LDA run on Fe7 Ti2 in Fmmm finished: average DOS within approximately ±0.2 eV of the Fermi level = 1.212 states/eV per atom, spin polarization near the Fermi level = -1.67 %, highest spin magnetic moment among all atomic sites = 1.720 Bohr magnetons
r²SCAN run on Sn2S3 in C2/m finished: average DOS within approximately ±0.2 eV of the Fermi level = 0.414 states/eV per atom
PBEsol run on Cu1 Ge4 La2 Ni1 in Amm2 finished: average DOS within approximately ±0.2 eV of the Fermi level = 0.350 states/eV per atom
LDA run on F6 Pt1 Ta1 in C2/m, -2.4% isotropic strain within the (100) plane finished: average DOS within approximately ±0.2 eV of the Fermi level = 0.463 states/eV per atom, ΔE vs. the undeformed cell = 3.104 meV per atom, mean in-plane normal stress in the tension-positive convention = -1.479 GPa
HSE06 run on Ag5 Ga3 in C2/m finished: average DOS within approximately ±0.2 eV of the Fermi level = 0.230 states/eV per atom
r2SCAN+rVV10 run on Co1 Ta1 in P2₁/m finished: average DOS within approximately ±0.2 eV of the Fermi level = 0.418 states/eV per atom, average v_F = 2.990 10⁵ m/s
HSE06 run on LaLu3As4 in Cmmm finished: average DOS within approximately ±0.2 eV of the Fermi level = 0.050 states/eV per atom
LDA run on IrPt5 in C2/m, at 8 GPa finished: average DOS within approximately ±0.2 eV of the Fermi level = 1.543 states/eV per atom
PBEsol run on Cr2TiW2N5 in P3m1, +2% biaxial strain in the (0001) plane, other dimensions held finished: average DOS within approximately ±0.2 eV of the Fermi level = 0.582 states/eV per atom, spin polarization near the Fermi level = 33.13 %, ΔE vs. the undeformed cell = 14.62 meV per atom, mean in-plane normal stress in the tension-positive convention = 13.76 GPa
r²SCAN run on Ni3 Pd3 Pt2 in Pmmm, keeping the Fe₂Pd₃Ni₃ lattice finished: average DOS within approximately ±0.2 eV of the Fermi level = 0.988 states/eV per atom, spin polarization near the Fermi level = -56.63 %, highest spin magnetic moment among all atomic sites = 0.961 Bohr magnetons
HSE06 run on Ge1 Hg3 S2 Se2 in Cmmm finished: average DOS within approximately ±0.2 eV of the Fermi level = 0.166 states/eV per atom
mBEEF run on Ca3ScPt4 in P4/mmm (remark: doubtful) finished: average DOS within approximately ±0.2 eV of the Fermi level = 0.467 states/eV per atom
LDA run on Ga1 N1 Ti2 in P6₃/mmc finished: average DOS within approximately ±0.2 eV of the Fermi level = 0.419 states/eV per atom
r²SCAN run on Fe1 Ni3 Pd3 Pt1 in Pmm2 finished: average DOS within approximately ±0.2 eV of the Fermi level = 0.952 states/eV per atom, spin polarization near the Fermi level = -66.89 %, highest spin magnetic moment among all atomic sites = 3.335 Bohr magnetons
MN15-L run on Ge1 Ru1 in P6₃/mmc, NiAs-type input structure finished: average DOS within approximately ±0.2 eV of the Fermi level = 0.485 states/eV per atom
LDA run on Pd1 Si1 in P6₃/mmc, at 3 GPa finished: average DOS within approximately ±0.2 eV of the Fermi level = 0.441 states/eV per atom, average v_F = 7.343 10⁵ m/s, enthalpy relative to the Pnma phase = 173.0 meV per atom
r²SCAN run on Fe1 Ni5 in Cmmm, +1.5% [001] uniaxial strain finished: average DOS within approximately ±0.2 eV of the Fermi level = 0.697 states/eV per atom, spin polarization near the Fermi level = -59.88 %, highest spin magnetic moment among all atomic sites = 3.094 Bohr magnetons
vdW-DF-cx run on ordered Ga₁.₅Al₀.₅NAs in Pm, -2% isotropic strain within the (001) plane finished: average DOS within approximately ±0.2 eV of the Fermi level = 0.048 states/eV per atom
LDA run on C1 Pb1 Zr3 in Cmcm, keeping the Zr₃GaC lattice finished: average DOS within approximately ±0.2 eV of the Fermi level = 0.523 states/eV per atom
OFR2 run on Pb4Ge3Sn in Amm2, at 1 GPa finished: average DOS within approximately ±0.2 eV of the Fermi level = 0.197 states/eV per atom
HSE12s run on Ga1 Ni2 Sc1 in Cmcm finished: average DOS within approximately ±0.2 eV of the Fermi level = 0.466 states/eV per atom
vdW-DF3-opt1 run on Se3 Sn2 in R3̄m finished: average DOS within approximately ±0.2 eV of the Fermi level = 0.415 states/eV per atom
HSE06 run on HfZrPtCo in F-43m finished: average DOS within approximately ±0.2 eV of the Fermi level = 0.674 states/eV per atom, spin polarization near the Fermi level = -5.11 %, Voigt–Reuss–Hill shear modulus = 59.47 GPa, aggregate Young's modulus Y (VRH) = 158.7 GPa, elastic constant C11 = 229.3 GPa, elastic constant C12 = 125.1 GPa
PBEsol run on Mo3 Nb4 V2 in P3̄m1, (0001)-plane biaxial strain: +2%, cell clamped out of plane finished: average DOS within approximately ±0.2 eV of the Fermi level = 1.060 states/eV per atom, mean in-plane normal stress in the tension-positive convention = 8.360 GPa
HSE06 run on Mn1 Ni1 Sn1 in P6₃/mmc, keeping the MnNiGe lattice finished: average DOS within approximately ±0.2 eV of the Fermi level = 0.353 states/eV per atom, spin polarization near the Fermi level = -47.50 %, highest spin magnetic moment among all atomic sites = 3.638 Bohr magnetons
r²SCAN run on O2 V1 in C2/m, keeping the MnO₂ lattice finished: average DOS within approximately ±0.2 eV of the Fermi level = 0.364 states/eV per atom, spin polarization near the Fermi level = 100 %, highest spin magnetic moment among all atomic sites = 1.148 Bohr magnetons
PBEsol run on Sn1 V2 in Cmcm, keeping the V₂Al lattice finished: average DOS within approximately ±0.2 eV of the Fermi level = 0.624 states/eV per atom
HSE06 run on Ag1 Ba1 Bi2 Cu1 in P4/nmm, keeping the BaAgCuSb₂ lattice finished: average DOS within approximately ±0.2 eV of the Fermi level = 0.284 states/eV per atom
SCAN run on Au2CdZn in P4/mmm, started as P4/mmm finished: average DOS within approximately ±0.2 eV of the Fermi level = 0.229 states/eV per atom, average v_F = 13.29 10⁵ m/s
r²SCAN run on C3 Ta2 Zr1 in I4/mmm, -1.2% [100] uniaxial strain finished: average DOS within approximately ±0.2 eV of the Fermi level = 0.286 states/eV per atom, ΔE vs. the undeformed cell = 2.634 meV per atom, axial stress under uniaxial loading (tensile positive) = -6.021 GPa
r²SCAN run on Pb1 Se2 Te3 Zn4 in C2/m, at 1.5 GPa finished: average DOS within approximately ±0.2 eV of the Fermi level = 0.121 states/eV per atom
PBEsol run on C1 In2 Zr1 in P6₃/mmc finished: average DOS within approximately ±0.2 eV of the Fermi level = 0.820 states/eV per atom, Voigt–Reuss–Hill shear modulus = 38.54 GPa, aggregate Young's modulus Y (VRH) = 102.6 GPa, elastic constant C11 = 154.9 GPa, elastic constant C12 = 77.17 GPa, elastic constant C13 = 64.87 GPa